Computed values

We ran HSE06 on Ga replacing Si near the interface of Si3N4 on the polar GaN surfaces (2.8 Å into the amorphous Si3N4 from interface 2, the N face, (000-1), of GaN against Si3N4, at a site bonded to 4 N, Fermi level at the VBM of GaN, against α-Ga and Si) (remark: one site in one model; a hybrid's energy for a metal is a doubtful reference; not checked against measurements) and found that its formation energy (charge 0) is 3.34 eV and its formation energy (charge -1) is 4.21 eV. When gaseous OsOF2 (name: difluorooxoosmium) is calculated with G0W0@ωB97X-D3(BJ)//ωB97X-D3(BJ) (remark: not checked against measurements), the binding energy of occupied level 1 (counted from the highest, with levels of like energy grouped) is 9.9 eV, the binding energy of occupied level 2 (counted from the highest, with levels of like energy grouped) is 10.1 eV, the binding energy of occupied level 3 (counted from the highest, with levels of like energy grouped) is 14.8 eV, the binding energy of occupied level 4 (counted from the highest, with levels of like energy grouped) is 15.2 eV, the binding energy of occupied level 5 (counted from the highest, with levels of like energy grouped) is 15.4 eV and the binding energy of occupied level 6 (counted from the highest, with levels of like energy grouped) is 16.1 eV. When amorphous gallium zinc oxide (Ga:Zn = 1:1 in atomic ratio) with interstitial hydrogen (162-atom sample no. 3) is calculated with HSE06 (relaxed in HSE06) + transition-state theory with r2SCAN prefactors (remark: a learned potential made the glass; the activation energy is too high, to judge by measurements), the log10 of the diffusivity's Arrhenius prefactor in cm²/s (charge +1, 100 to 400 °C) is -0.3. When the gas-phase ion-pair formation e⁻ + SbMe2(NEt2) → SbMe2⁻ + NEt2⁺ (rearranged) + e⁻ is calculated with PBE0-D3(BJ)//ωB97X-D3(BJ) (remark: not checked against measurements), the thermochemical threshold energy at 0 K is 6.46 eV. When As on Al's site in wurtzite AlN (space group P63mc) (net spin 1 μB at charge -3 and 0 μB at charge -4) is calculated with HSE06 (remark: one charge is never the lowest (negative U); an unsure charge correction; such values missed their lab check), the emission width at 0 K (hole capture at charge -4) is 0.50 eV. When a polar o-phase (Pca21) ZrO2 (100) film with 6 layers of metal ions and vacuum on both sides (polar axis c, 1×2 cell, bare, doped with 1 Y for Zr and 1 interstitial H per 51 Å² cell, dopants in the outermost cation layer) is calculated with r2SCAN+rVV10 (remark: not checked against measurements; the doped film is only metastable), the mean change on doping in the bond vectors of cation layer 1 (counted from the face near the dopants) is 0.17 Å, the mean change on doping in the bond vectors of cation layer 2 (counted from the face near the dopants) is 0.07 Å, the mean change on doping in the bond vectors of cation layer 3 (counted from the face near the dopants) is 0.02 Å, the mean change on doping in the bond vectors of cation layer 4 (counted from the face near the dopants) is 0.01 Å, the mean change on doping in the bond vectors of cation layer 5 (counted from the face near the dopants) is 0.01 Å and the mean change on doping in the bond vectors of cation layer 6 (counted from the face near the dopants) is 0.00 Å. We ran r²SCAN on P_Si in the vicinity of the SiO2/Si(001) interface (2.7 Å into the Si from interface 1) (remark: one site in one model; includes a wider rearrangement of the stack; the same calculation in HSE06 missed its lab check) and found that its transition level above valence band of Si (+1/0) is 0.34 eV. When an O atom (neighbours Zn at 2.02 Å (which has 4 O), In at 2.16 Å (5 O), In at 2.16 Å (6 O), In at 2.39 Å (7 O)) in amorphous InGaZnO_x (In/Ga/Zn molar ratio 4/1/1) (defect-free, quenched sample 6, 1 eV broadening, energy scale calibrated to ZnO's measured peak) is calculated with r2SCAN with a full core hole (remark: such values missed their lab check; a learned potential made the glass), the onset of the O K-edge absorption (where the cross-section reaches 0.25 Mb) is 531.59 eV, the centroid of the O K-edge absorption (over 528 to 548 eV) is 538.02 eV, the peak energy of the O K-edge absorption (1st of 2 peaks) is 533.5 eV and the peak energy of the O K-edge absorption (2nd of 2 peaks) is 537.3 eV. When the reaction O-AlMe(OiPr)* + H2O → O-Al(OH)(OiPr)* + CH4 (co-reactant's ligand exchange; following O-H* + AlMe2(OiPr) → O-AlMe(OiPr)* + CH4; the grafted Al is bonded to two O of the surface) on hydroxylated monoclinic ZrO2(-111), with 4.5 bridging OH per nm² (1.33 nm² cell) is calculated with r2SCAN+rVV10, the zero-point correction to the activation barrier (from the adsorbed state) is -0.09 eV, the zero-point correction to the transition-state energy (relative to the separated reactants) is 0.01 eV and the zero-point correction to the reaction energy (from the separated reactants to the separated products) is 0.07 eV. We ran PBEsol on intergranular diffusion of Ti along the Σ5 (210)[001] symmetrical tilt boundary in fcc Rh (remark: the same calculation in r2SCAN missed its lab check) and found that its energy of the substitutional Ti above the most stable state of Ti there is 0.00 eV, its energy of the pair of substitutional Ti and a vacancy on Rh sites above the most stable state of Ti there is 1.02 eV and its energy of the Ti interstitial or interstitialcy above the most stable state of Ti there is 1.09 eV. We ran DD-PBE0 on interstitial Cl in amorphous In-Ga oxide (In:Ga = 2:1) (Fermi level at the conduction band minimum, against ½Cl2) (remark: a learned potential made the glass; not checked against measurements) and found that its standard deviation over sites of the formation energy (charge -1) is 0.33 eV. We ran rev-vdW-DF2 on AlH3(N(CH3)3) adsorbed on Al-terminated Al3Ti(110) precovered with 7.1 CH3 per nm² (1.4 nm² cell) (remark: an adsorbed state may be short-lived; the layer has a lower arrangement that the search missed; the search may have missed a lower arrangement of the layer; the layer is metastable) and found that its shortest bond from adsorbate Al to surface Al is 2.68 Å, its shortest bond from adsorbate Al to surface Ti is 2.87 Å, its shortest bond from adsorbate H to surface Ti is 1.89 Å, its shortest bond from adsorbate H to surface Al is 1.72 Å, its Al-N bond length within the adsorbate is 2.13 Å and its longest C-N bond length within the adsorbate is 1.49 Å. We ran rev-vdW-DF2//r2SCAN+rVV10 on dicobalt hexacarbonyl tert-butylacetylene adsorbed on Si0.5Ge0.5(100)-(2×1), with one Cl on each dimer atom (coverage 0.41 per nm², intact) (remark: not checked against measurements; one random arrangement of the alloy) and found that its adsorption energy (negative if bound) is -0.54 eV. When a surface O atom (bonded to H and 2 Zn; accepting an H bond from O; 0.2 Å above the adsorbate-free surface's top heavy atom; one of 2 alike) beside intact adsorbed SiMe2(NMe2)2 on (0001)-oriented wurtzite-phase ZnO, surface-hydroxylated to 5.6 bridging OH groups/nm² (coverage 0.92 per nm²) is calculated with r2SCAN ΔSCF on r2SCAN+rVV10 geometries (remark: its lab check passed, but had no case like this; the slab has an unscreened polarization field; a bond of the surface opens), the final-state (screening) part of the O 1s shift (relative to the substrate's own line) is 0.96 eV. When a single H adatom on monolayer WS2 is calculated with r2SCAN+rVV10 (remark: not checked against measurements), the adsorption energy from the free atom (negative if bound) is -0.458 eV. When Au substituting for Pb (Au_{Pb}) in orthorhombic lead zirconium oxide (on the 4h site with 8 O neighbours at a mean 2.73 Å) is calculated with r²SCAN, the distance from the Au atom to its nearest neighbour, O (charge +3) is 2.02 Å, the displacement of the Au atom from the lattice site (charge +3) is 1.19 Å, the distance from the Au atom to its nearest neighbour, O (charge +1) is 1.99 Å, the displacement of the Au atom from the lattice site (charge +1) is 1.36 Å, the distance from the Au atom to its nearest neighbour, O (charge -1) is 2.12 Å and the displacement of the Au atom from the lattice site (charge -1) is 0.57 Å. We ran RPBE//rev-vdW-DF2 on the surface step Al(CH3)3F* → Al(CH3)2F* + CH3* on Al-terminated ZrAl3(110) with the D0₂₃ structure (remark: no saddle was found on the path) and found that its energy of the proposed path's top above the adsorbed reactant is 0.25 eV. We ran rev-vdW-DF2 on the band of the antisymmetric C-H stretch of CH3 bonded to N (the 2nd highest in wavenumber of 3 such; 12 modes per cell) at the reacting site after the step Hf(NMe2)4 → Hf(NMe2)3* + NMe2* on uncovered GaN(10-10) (1.0 nm² cell) (remark: the product may have lower forms) and found that its mean length of the stretching bonds is 1.106 Å. We ran PBEsol on rescaled r2SCAN geometries on a free-standing 2.9 nm thick (0001) film of Re (space group P63/mmc) (13 atomic layers, 300 K, current along [11-20]) (remark: not checked against measurements; a lower magnetic state may have been missed) and found that its ballistic conductance per width is 42.3 G₀/nm, its ballistic conductance per cross-sectional area is 1.13 ×10¹⁵ S/m², its ratio to the bulk's ballistic conductance per area is 0.982 and its ratio to the bulk's conductivity (at the same constant relaxation time) is 0.959. When W_{i} migration in NbB2 (niobium diboride) (space group P6/mmm) is calculated with r²SCAN (remark: not checked against measurements; the ideal crystal is unstable in this method), the energy of the true interstitial above the lowest form, where it takes a host atom's site is 1.16 eV. When Mg substituting for Al (Mg_{Al}) in α-aluminium oxide (net spin 1 μB at charge 0 and 0 μB at charge -1) is calculated with HISS (remark: from an extrapolated curve; such values missed their lab check), the relaxation energy (charge 0, from the geometry of charge -1) is 1.53 eV and the Huang Rhys factor (charge 0, from the geometry of charge -1) is 23. When a Ga atom (bonded to 5 O; 2.69 Å from the defect) at interstitial H (charge +1; as a hydroxyl; nearest metals In at 2.5 Å, Ga at 2.7 Å, In at 2.7 Å, In at 2.8 Å and Ga at 2.9 Å) in non-crystalline In-Ga oxide of metal composition In:Ga = 1:1 is calculated with LAK on r2SCAN geometries (remark: such values missed their lab check; a learned potential made the glass), the quadrupole coupling C_Q of ⁷¹Ga is 24.9 MHz. We ran TASK on r2SCAN+rVV10 geometries on the Rh(111)/Pca2_1-Hf0.5Zr0.5O2(111)/Rh(111) junction in short circuit (6 cation planes thick, ordered alloy, fcc Rh strained to fit the film, abrupt single-domain model, polarization counted from cubic fluorite, with 1/2 O removed for each outermost cation at its top interface, polarized away from the top interface) (remark: the same calculation in HSE06 missed its lab check) and found that its electron barrier (interface that the polarization points away from) is 2.15 eV, its electron barrier (interface that the polarization points toward) is 2.54 eV, its hole barrier (interface that the polarization points away from) is 3.16 eV and its hole barrier (interface that the polarization points toward) is 2.76 eV. We ran HSE06 (partly with r2SCAN force constants) + T-matrix and Boltzmann transport on Ni on In's site in bixbyite In2O3 (space group Ia-3) (S6-symmetric In site, charge -1, 2 unpaired electrons, no free-carrier scattering, 1e20 defects/cm³) (remark: the same calculation in r2SCAN missed its lab check on dopants that give free carriers; the defect's scattering is probably a little low; leaves out scattering by the defect's spin or reorientation) and found that its lattice thermal conductivity at 200 K is 20.8 W/(m K), its lattice thermal conductivity at 400 K is 9.02 W/(m K) and its lattice thermal conductivity at 600 K is 6.08 W/(m K).